monoclinic ZrO2, vanadium replacing zirconium, charge +2, spin 1/2, about C1 symmetry, nucleus: O with 4 Zr at 2.15 to 2.30 Å, 2.54 Å from the atom with the most spin; r2SCAN on HSE06 geometries (remark: a lower, rearranged state exists); eQV_zz/h at the ¹⁷O nucleus: -0.76 MHz; atomic spin population (Voronoi partitioning): 0.023 electrons
α-Al2O3 [R-3c], lanthanum replacing aluminum neighboring magnesium replacing aluminum (La_Al–Mg_Al), charge 0, spin 1/2, about C1 symmetry, nucleus: O with 3 Al at 1.86 to 1.97 Å, 1 O at 2.12 Å and 1 Mg at 2.27 Å, with the most spin; r2SCAN on HSE06 geometries; eQV_zz/h at the ¹⁷O nucleus: -6.19 MHz; atomic spin population (Voronoi partitioning): 0.433 electrons
monoclinic HfO2, tungsten replacing hafnium neighboring an oxygen vacancy defect (W_Hf–Vac_O), charge +2, spin 1, on the O site with 3 Hf at a mean 2.08 Å, about C1 symmetry, nucleus: O with 1 W at 2.00 Å and 2 Hf at 2.12 to 2.14 Å, 2.0 Å from the atom with the most spin; HSE06 (remark: the sign means little, as η is near 1); eQV_zz/h at the ¹⁷O nucleus: 3.10 MHz; EFG asymmetry (Vxx − Vyy)/Vzz: 0.95
ZrHfO4 [Pc], gallium replacing hafnium neighboring interstitial hydrogen (Ga_Hf–H_i), polar orthorhombic phase, Hf and Zr in alternate (001) planes, charge +1, spin 1/2, about C1 symmetry, nucleus: O with 2 Hf at 2.05 to 2.12 Å and 1 Zr at 2.16 Å, 4.86 Å from the atom with the most spin; r2SCAN on HSE06 geometries (remark: a lower, rearranged state exists); eQV_zz/h at the ¹⁷O nucleus: 0.92 MHz; atomic spin population (Voronoi partitioning): 0.033 electrons
tetragonal HfSiO4 [I4_1/amd], fluorine replacing oxygen neighboring an oxygen vacancy defect (F_O–Vac_O), charge -2, spin 1/2, about Cs symmetry, nucleus: O with 1 Si at 1.62 Å and 2 Hf at 2.11 to 2.25 Å, 3.91 Å from the atom with the most spin, mean of 2 alike; DD-PBE0 on HSE06 geometries (remark: the sign means little, as η is near 1); eQV_zz/h at the ¹⁷O nucleus: 2.59 MHz
low quartz (SiO2), interstitial potassium (K_i), charge 0, spin 1/2, about C1 symmetry, nucleus: O with 2 Si at 1.58 to 1.68 Å, 1.68 Å from the atom with the most spin; r2SCAN on HSE06 geometries (remark: this charge is never the stable one); eQV_zz/h at the ¹⁷O nucleus: -4.13 MHz; atomic spin population (Voronoi partitioning): 0.104 electrons
bixbyite In2O3 [Ia-3], nitrogen replacing oxygen (N_O), charge +2, spin 1/2, about C1 symmetry, nucleus: O with 4 In at 2.16 to 2.23 Å, 2.71 Å from the atom with the most spin; r2SCAN on HSE06 geometries; eQV_zz/h at the ¹⁷O nucleus: 1.49 MHz; atomic spin population (Voronoi partitioning): 0.050 electrons
monoclinic Ga2O3, beryllium replacing gallium neighboring beryllium replacing gallium (Be_Ga–Be_Ga), charge -1, spin 1/2, on the Ga site with 4 O at a mean 1.84 Å and the Ga site with 4 O at a mean 1.84 Å, about Cs symmetry, nucleus: O with 1 Be at 1.64 Å and 2 Ga at 1.90 to 1.93 Å, 2.7 Å from the atom with the most spin, mean of 2 alike; r2SCAN on HSE06 geometries; eQV_zz/h at the ¹⁷O nucleus: 4.55 MHz; atomic spin population (Voronoi partitioning): 0.029 electrons